Simulation summary

Compound  System  Method  Remark  Result
bare Ru(0001)  C atom (in C2H6Al; bonded to 3 H and Al, and to Ru of the surface) of the adsorbed product of the step AlMe3 → AlMe2* + Me*, coverage 0.99 per nm²  PBEsol ΔSCF on r2SCAN+rVV10 geometries  not checked against measurements; the product may have lower forms  core-level C 1s binding-energy shift (relative to C bonded to 3 H and Al in gaseous AlMe3, after adding the adsorbate-free surface's work function) -0.71 eV
bare α-Al2O3(0001)  C atom (in C4H12NSi; bonded to 2 H, N and C; one of 2 alike) of reacted SiH3(NEt2) (split into C4H12NSi (on Al and O) and H (on Al)), coverage 0.73 per nm²  HSE06 ΔSCF on r2SCAN+rVV10 geometries  not checked against measurements; other products may be lower  core-level C 1s binding-energy shift (relative to C bonded to 2 H, N and C in gaseous SiH3(NEt2)) -0.30 eV
clean Co(0001) surface  C atom (in C6H6N; bonded to H and 2 C, and to Co of the surface; one of 2 alike) of the adsorbed product of the step aniline → NHPh* + H* (aniline dissociates at a bond to H), surface coverage 1.19 nm⁻²  PBEsol ΔSCF on r2SCAN+rVV10 geometries  not checked against measurements; the product may have lower forms  core-level C 1s binding-energy shift (relative to C bonded to H and 2 C in gaseous aniline, 1.39 and 1.40 Å from its heavy neighbours, after adding the adsorbate-free surface's work function) -0.45 eV
clean Mo(110) surface  C atom (bonded to 2 C, and to 3 Mo of the surface; one of 2 alike) of intact adsorbed 3-hexyne, surface coverage 0.89 nm⁻²  r2SCAN ΔSCF on r2SCAN+rVV10 geometries  not checked against measurements  core-level C 1s binding-energy shift (relative to C bonded to 2 C in gaseous hexyne, after adding the adsorbate-free surface's work function) -1.33 eV; initial-state part of the C 1s shift (relative to C bonded to 2 C in gaseous hexyne, after adding the adsorbate-free surface's work function) 2.15 eV; final-state (screening) part of the C 1s shift (relative to C bonded to 2 C in gaseous hexyne, after adding the adsorbate-free surface's work function) -3.48 eV
hydroxylated wurtzite ZnO(0001) (5.6 bridging OH/nm²)  C atom (in C2H5S; bonded to 3 H and C) of reacted EtSH (split into C2H5S (on Zn) and H (on O)), surface coverage 0.92 nm⁻²  r2SCAN ΔSCF on r2SCAN+rVV10 geometries  not checked against measurements; the slab has an unscreened polarization field; other products may be lower  core-level C 1s binding-energy shift (relative to C bonded to 3 H and C in gaseous EtSH) -2.35 eV; initial-state part of the C 1s shift (relative to C bonded to 3 H and C in gaseous EtSH) -0.89 eV; final-state (screening) part of the C 1s shift (relative to C bonded to 3 H and C in gaseous EtSH) -1.46 eV
clean Rh(111) surface  C atom (bonded to 3 H and Al) of intact adsorbed AlMe3, surface coverage 1.01 nm⁻²  r2SCAN ΔSCF on r2SCAN+rVV10 geometries  not checked against measurements  core-level C 1s binding-energy shift (relative to C bonded to 3 H and Al in gaseous AlMe3, after adding the adsorbate-free surface's work function) -1.07 eV; initial-state part of the C 1s shift (relative to C bonded to 3 H and Al in gaseous AlMe3, after adding the adsorbate-free surface's work function) 0.87 eV; final-state (screening) part of the C 1s shift (relative to C bonded to 3 H and Al in gaseous AlMe3, after adding the adsorbate-free surface's work function) -1.94 eV
H-terminated Si(111) (one H per top-layer Si atom)  C atom (in C5H9O2; bonded to 3 H and C; one of 2 alike) of reacted acetylacetone (enol) (turned into C5H9O2 (with H from the slab, on Si)), surface coverage 0.87 nm⁻²  r2SCAN ΔSCF on r2SCAN+rVV10 geometries  not checked against measurements; other products may be lower  core-level C 1s binding-energy shift (relative to C bonded to 3 H and C in gaseous Hacac, 1.50 Å from its heavy neighbour) -1.51 eV; initial-state part of the C 1s shift (relative to C bonded to 3 H and C in gaseous Hacac, 1.50 Å from its heavy neighbour) -0.10 eV; final-state (screening) part of the C 1s shift (relative to C bonded to 3 H and C in gaseous Hacac, 1.50 Å from its heavy neighbour) -1.41 eV
dried amorphous SiO2, with strained, exposed Si and 1.4 free OH per nm²  C atom (bonded to 2 H, C and P) of intact adsorbed BuPO3H2, coverage 0.69 per nm²  HSE06 ΔSCF on r2SCAN+rVV10 geometries  not checked against measurements; one small patch, and a learned potential made the glass; the surface is metastable, as it has a lower form; at best metastable, as a reacted form is lower  core-level C 1s binding-energy shift (relative to C bonded to 2 H, C and P in gaseous BuPO3H2) 1.05 eV
clean Ir(111) surface  C atom (bonded to H, 2 C and Zr; one of 5 alike) of intact adsorbed ZrCp(NMe2)3, surface coverage 0.98 nm⁻²  PBEsol ΔSCF on r2SCAN+rVV10 geometries  not checked against measurements; at best metastable, as a reacted form is lower; the hole is probably overscreened in this small cell; a charge-transfer final state, so the main line may lie higher  core-level C 1s binding-energy shift (relative to C bonded to H, 2 C and Zr in gaseous ZrCp(NMe2)3, after adding the adsorbate-free surface's work function) 0.77 eV
clean W(110) surface  C atom (in C2H5; bonded to 3 H and C, and to W of the surface) of reacted EtI (split into C2H5 (on W) and I (on W)), surface coverage 0.88 nm⁻²  r2SCAN ΔSCF on r2SCAN+rVV10 geometries  not checked against measurements; other products may be lower  core-level C 1s binding-energy shift (relative to C bonded to 3 H and C in gaseous EtI, after adding the adsorbate-free surface's work function) -0.98 eV; initial-state part of the C 1s shift (relative to C bonded to 3 H and C in gaseous EtI, after adding the adsorbate-free surface's work function) 1.99 eV; final-state (screening) part of the C 1s shift (relative to C bonded to 3 H and C in gaseous EtI, after adding the adsorbate-free surface's work function) -2.97 eV
β-Si3N4(0001) with 6.0 NH2 and 6.0 NH per nm²  C atom (in C4H12NSi; bonded to 2 H, N and C; one of 2 alike) of the adsorbed product of the step N-H* + SiH2(NEt2)2 → N-SiH2(NEt2)* + HNEt2, coverage 0.67 per nm²  PBEsol ΔSCF on r2SCAN+rVV10 geometries  not checked against measurements; the product may have lower forms  core-level C 1s binding-energy shift (relative to C bonded to 2 H, N and C in gaseous SiH2(NEt2)2) -1.26 eV
hydroxylated monoclinic HfO2(-111), with 2.3 terminal OH and 2.3 bridging OH per nm²  C atom (in C2H3O2; bonded to 2 O and C) of reacted acetic acid (split into C2H3O2 (on Hf) and H (on O)), coverage 0.76 per nm²  HSE06 ΔSCF on r2SCAN+rVV10 geometries  not checked against measurements; other products may be lower; less sure, as electrons probably drifted into a level that the hole pulls down  core-level C 1s binding-energy shift (relative to C bonded to 2 O and C in gaseous AcOH) -1.21 eV
bare Cu(111)  C atom (bonded to 3 H and Si; one of 3 alike) of intact adsorbed SiMe3(OMe), coverage 1.14 per nm²  RPBE ΔSCF on r2SCAN+rVV10 geometries  not checked against measurements; the hole is probably overscreened in this small cell  core-level C 1s binding-energy shift (relative to C bonded to 3 H and Si in gaseous SiMe3(OMe), after adding the adsorbate-free surface's work function) -1.03 eV
MgO(100) (clean surface)  C atom (bonded to H, N and 2 C; one of 2 alike) of intact adsorbed SiH3(NiPr2), surface coverage 0.71 nm⁻²  PBEsol ΔSCF on r2SCAN+rVV10 geometries  not checked against measurements  core-level C 1s binding-energy shift (relative to C bonded to H, N and 2 C in gaseous SiH3(NiPr2)) -1.59 eV
surface-hydroxylated bixbyite-structured In2O3(111) bearing 3.4 bridge-bonded OH per nm²  C atom (in C9H24HfN3; bonded to 3 H and C; one of 3 alike) of the adsorbed product of the step O-H* + Hf(NEtMe)4 → O-Hf(NEtMe)3* + HNEtMe, surface coverage 0.56 nm⁻²  PBEsol ΔSCF on r2SCAN+rVV10 geometries  not checked against measurements; the product may have lower forms  core-level C 1s binding-energy shift (relative to C bonded to 3 H and C in gaseous Hf(NEtMe)4) -1.33 eV
clean Si-Co-Si trilayer-terminated CoSi2(111)  C atom (bonded to 3 H and N; one of 8 alike) of intact adsorbed Sn(NMe2)4, surface coverage 0.91 nm⁻²  PBEsol ΔSCF on r2SCAN+rVV10 geometries  not checked against measurements; partly dissociated, with a bond stretched by over 18%; at best metastable, as a reacted form is lower  core-level C 1s binding-energy shift (relative to C bonded to 3 H and N in gaseous Sn(NMe2)4, after adding the adsorbate-free surface's work function) -0.41 eV
bare NiSi (010) substrate (Pnma axes, b < a, c)  C atom (bonded to H and 2 C, and to Si of the surface; one of 2 alike) of intact adsorbed NiCp2, surface coverage 0.89 nm⁻²  RPBE ΔSCF on r2SCAN+rVV10 geometries  not checked against measurements; the thin slab distorts; the surface is metastable, as it has a lower form; partly dissociated, with a bond stretched by over 18%  core-level C 1s binding-energy shift (relative to C bonded to 4 H in gaseous CH4, after adding the adsorbate-free surface's work function) -2.32 eV
SiO2 on the polar planes of SiC (4H polytype)  C atom (bonded to 1 H at 1.08 Å and 3 Si at 1.86 to 1.87 Å; bonded to the added H; 3.9 Å into the 4H-SiC from the interface at the Si face (0001) of 4H-SiC) at a Si vacancy with added 4 H (charge 0; 3.2 Å into the 4H-SiC from the interface at the Si face (0001) of 4H-SiC) in a stack  PBEsol ΔSCF on HSE06 geometries  atoms' shifts narrowly missed their lab check; one small model of the interface  core-level C 1s binding-energy shift (relative to the mean line inside the 4H-SiC without the defect) -0.03 eV; initial-state part of the C 1s shift (relative to the mean line inside the 4H-SiC without the defect) -0.30 eV; final-state (screening) part of the C 1s shift (relative to the mean line inside the 4H-SiC without the defect) 0.27 eV
AlN(10-10) (clean surface)  C atom (bonded to 3 H and C; one of 2 alike) of intact adsorbed acetylacetone (enol), surface coverage 1.08 nm⁻²  HSE06 ΔSCF on r2SCAN+rVV10 geometries  not checked against measurements; at best metastable, as a reacted form is lower  core-level C 1s binding-energy shift (relative to C bonded to 3 H and C in gaseous Hacac, 1.50 Å from its heavy neighbour) -0.85 eV
clean (001) face of TiSi2 in the C54 structure  C atom (in C2H6NSn; bonded to 3 H and N) of reacted Sn(NMe2)4 (split into C2H6NSn (on Si and Ti), 2 × C2H6N (on Ti) and C2H6N (on Si)), surface coverage 0.64 nm⁻²  PBEsol ΔSCF on r2SCAN+rVV10 geometries  not checked against measurements; the thin slab distorts; the surface is metastable, as it has a lower form; other products may be lower; the hole is probably overscreened in this small cell; a charge-transfer final state, so the main line may lie higher  core-level C 1s binding-energy shift (relative to C bonded to 3 H and N in gaseous Sn(NMe2)4, after adding the adsorbate-free surface's work function) -1.12 eV
clean m-ZrO2(-111)  C atom (bonded to H and 2 C) of intact adsorbed acetylacetone (enol), surface coverage 0.75 nm⁻²  HSE06 ΔSCF on r2SCAN+rVV10 geometries  not checked against measurements; at best metastable, as a reacted form is lower  core-level C 1s binding-energy shift (relative to C bonded to H and 2 C in gaseous Hacac) -1.48 eV
clean Pt(111) surface  C atom (in C9H9O3Ru; bonded to 3 C and Ru; one of 2 alike) of the adsorbed product of the step Ru(dmbd)(CO)3 → C9H9O3Ru* + H* (Ru(dmbd)(CO)3 dissociates at a C-H bond of one of the diene's methyls; dmbd = 2,3-dimethylbutadiene), surface coverage 0.94 nm⁻²  RPBE ΔSCF on r2SCAN+rVV10 geometries  not checked against measurements; the program warned about the relaxation's electronic state; the product may have lower forms  core-level C 1s binding-energy shift (relative to C bonded to 3 C and Ru in gaseous Ru(dmbd)(CO)3, after adding the adsorbate-free surface's work function) -1.05 eV
RuAl(110) (clean surface)  C atom (bonded to H and 2 C, and to 2 Ru of the surface; one of 2 alike) of intact adsorbed MgCp2, surface coverage 1.00 nm⁻²  r2SCAN ΔSCF on r2SCAN+rVV10 geometries  not checked against measurements; partly dissociated, with a bond stretched by over 18%; at best metastable, as a reacted form is lower  core-level C 1s binding-energy shift (relative to C bonded to H, 2 C and Mg in gaseous MgCp2, after adding the adsorbate-free surface's work function) -0.61 eV; initial-state part of the C 1s shift (relative to C bonded to H, 2 C and Mg in gaseous MgCp2, after adding the adsorbate-free surface's work function) 2.04 eV; final-state (screening) part of the C 1s shift (relative to C bonded to H, 2 C and Mg in gaseous MgCp2, after adding the adsorbate-free surface's work function) -2.65 eV